Within ωB97X-D3(BJ), the reactant complex of the gas-phase reaction Ru(chd)(CO)2 + cyclo[NHSiH2NHSiH2] → RuH(cyclo[NSiH2NHSiH2])(chd)(CO)2 (singlet; second reactant: a molecular model of a silazane ring of two Si; surface modeled: silicon nitride; chd: 1,3-cyclohexadiene) is found to have a Ru–Si bond length (additional bond between the reactants) of 2.41 Å, a Mayer bond order of the extra ruthenium–silicon bond connecting the two reactant fragments of 0.67, a Ru–H bond length (additional bond between the reactants) of 1.65 Å, a Mayer bond order of the extra ruthenium–hydrogen bond connecting the two reactant fragments of 0.54 and a sum of Hirshfeld atomic charges Σq over the fragment from reactant 1 of 0.16 e.

the gas-phase reaction RuCp2 + Si(OH)3(Si(OH)3) → Ru(Si(OH)3)Cp + Si(OH)3(cyclo[CHCHCHCHCH]) (second reactant: a molecular model of an oxygen vacancy, which is an Si-Si bond; surface modeled: silica) was studied in ωB97X-D3(BJ) (remark: the new group bends back onto the metal, which a surface may not allow), where its r(Ru–Si) for the bond formed in the first product equals 2.29 Å, its Ru-Si Mayer BO (bond formed, product 1) equals 0.98 and its Hirshfeld stockholder charge on the first product's ruthenium atom equals 0.23 e.

Within ωB97X-D3(BJ), the gas-phase silylation Ru(C2H5)Cp(CO)2 + Si2H6 → Ru(SiH3)Cp(CO)2 + SiH3CH2CH3 is found to have a r(Ru–Si) for the bond formed in the first product of 2.36 Å, a Ru-Si Mayer BO (bond formed, product 1) of 0.90, a Hirshfeld stockholder charge on the first product's ruthenium atom of 0.25 e, a length of the newly formed Si–C bond in the second product of 1.87 Å, a BO_Mayer(Si–C) of the new bond in product 2 of 1.06 and a Hirshfeld charge on Si in the second product of 0.30 e.

the gas-phase conversion of RuCl2(CO)3 to Ru(SiH3)Cl(CO)3 via silylation by Si2H6 with release of SiH3Cl was studied in ωB97X-D3(BJ), where its r(Ru–Si) for the bond formed in the first product equals 2.33 Å, its Ru-Si Mayer BO (bond formed, product 1) equals 1.00, its Hirshfeld stockholder charge on the first product's ruthenium atom equals 0.23 e, its length of the newly formed Si–Cl bond in the second product equals 2.05 Å, its BO_Mayer(Si–Cl) of the new bond in product 2 equals 1.13 and its Hirshfeld charge on Si in the second product equals 0.34 e.

Within ωB97X-D3(BJ), the gas-phase silylation Ru(EtCp)(dmpd) + SiH4 → Ru(SiH3)(dmpd) + EtCpH (EtCpH: 1-ethylcyclopentadiene, dmpd: 2,4-dimethylpentadienyl) is found to have a r(Ru–Si) for the bond formed in the first product of 2.38 Å, a Ru-Si Mayer BO (bond formed, product 1) of 0.92, a Hirshfeld stockholder charge on the first product's ruthenium atom of 0.33 e, a length of the newly formed H–C bond in the second product of 1.11 Å and a BO_Mayer(H–C) of the new bond in product 2 of 0.92.

the gas-phase silylation Ru(EtCp)(dmpd) + SiH4 → Ru(EtCp)(SiH3) + Hdmpd (Hdmpd: 2,4-dimethyl-1,3-pentadiene, dmpd: 2,4-dimethylpentadienyl) was studied in ωB97X-D3(BJ), where its r(Ru–Si) for the bond formed in the first product equals 2.24 Å, its Ru-Si Mayer BO (bond formed, product 1) equals 1.09, its Hirshfeld stockholder charge on the first product's ruthenium atom equals 0.20 e, its length of the newly formed H–C bond in the second product equals 1.10 Å and its BO_Mayer(H–C) of the new bond in product 2 equals 0.96.